| compound | space group | case | functional | remark | result | lab value |
|---|---|---|---|---|---|---|
| Li2MgTl | Fm-3m, no. 225 | - | r²SCAN | - | volumetric mass density 5.35 g/cc; decomposition energy (negative if stable) 27 meV/atom; atomization energy per atom 1.96 eV per atom; DOS at EF 0.29 per eV per atom | - |
| K2PtAs2 | Cmcm, no. 63 | - | r2SCAN+rVV10 | - | volume per atom 27.3 Å^3/atom | - |
| EuIrAgH6 | F-43m, no. 216 | - | r²SCAN | - | magnetization M 0.78 μ_B/atom | - |
| SrAl2Ge2 | P-3m1, no. 164 | - | r²SCAN | - | volume per atom 23.1 Å^3/atom | - |
| Sr2RhTaO6 | I4/m, no. 87 | - | r²SCAN | - | volume per atom 12.5 Å^3/atom | - |
| Zr2FeOs3 | P6_3/mmc, no. 194 | - | r²SCAN | - | volumetric mass density 13.74 g/cc; atomization energy per atom 7.11 eV per atom; DOS at EF 1.007 per eV per atom | - |
| ZrSnS3 | Pnma, no. 62 | - | r2SCAN+rVV10 | - | volumetric mass density 4.24 g/cc; decomposition energy (negative if stable) -15 meV/atom; atomization energy per atom 5.04 eV per atom | density 4.302 g/cm³ (orthorhombic, calculated from X-ray cell) |
| Rb2AgH3 | P2_1/c, no. 14 | - | r²SCAN | - | magnetization M 0.00 μ_B/atom | - |
| LiLa(CN2)2 | P2_1/m, no. 11 | - | r²SCAN | - | volumetric mass density 3.46 g/cc; decomposition energy (negative if stable) 14 meV/atom; atomization energy per atom 5.85 eV per atom | - |
| HfGeO4 | I41/a | - | GGA-PBE | - | formation energy from the elements -2.53 eV per atom | - |
| LuB | Fm-3m, no. 225 | - | r²SCAN | - | largest local moment 0.42 μB; μ_0M_s 0.00 T; magnitude of the spin polarisation P at the Fermi energy 0.0 %; ferromagnetic stabilization energy relative to the lowest competing magnetic order -2 meV per magnetic atom | - |
| CoCl | Fm-3m, no. 225 | - | r2SCAN+rVV10 | - | largest local moment 1.81 μB; μ_0M_s 0.00 T; ferromagnetic stabilization energy relative to the lowest competing magnetic order -64 meV per magnetic atom | - |
| LiMn2AsS | P4mm, no. 99 | - | HSE06 | - | theoretical band gap 1.42 eV | - |
| Pd5InSe | P4/mmm, no. 123 | - | r²SCAN | - | volume per atom 16.5 Å^3/atom | - |
| orthorhombic Co2Si | - | - | GGA-PBEsol | the magnetic order is undecided | largest local moment 0.29 μB; μ_0M_s 0.16 T; magnitude of the spin polarisation P at the Fermi energy 25 %; ferromagnetic stabilization energy relative to the lowest competing magnetic order 3 meV per magnetic atom | - |
| KAlS2 | I-42d | - | HSEsol | - | theoretical band gap 4.80 eV | - |
| NaCoMoCl6 | P312, no. 149 | - | r2SCAN+U | - | volume per atom 23.7 Å^3/atom | - |
| Fe3VO6 | P-1, no. 2 | - | r2SCAN+U | - | formation energy from the elements -1.86 eV per atom | - |
| NiMnAc2O6 | R-3, no. 148 | transition: Curie | r2SCAN+U fit to orders | - | Curie-Weiss temperature from energy mapping 438 K; spin-wave bandwidth (total-energy mapping method) 245 meV; spin-wave stiffness D from energy mapping 191 meV Å² | - |
| MgIrZn2 | Fm-3m, no. 225 | - | r²SCAN | - | shear modulus of elasticity 37 GPa; elastic modulus 102 GPa | - |
| Be4AlC2N | P3m1, no. 156 | - | r²SCAN | - | volumetric mass density 2.73 g/cc; decomposition energy (negative if stable) 70 meV/atom; atomization energy per atom 5.40 eV per atom | - |
| Ba3Bi4Te6F6 | R-3m, no. 166 | - | HSE06 | - | theoretical band gap 1.12 eV | - |
| SrCaPd2Ge2 | P21 | - | r²SCAN | - | magnetization M 0.00 μ_B/atom | - |
| SmAg4In2 | I4/mmm | - | r²SCAN | - | formation energy from the elements -0.23 eV per atom | - |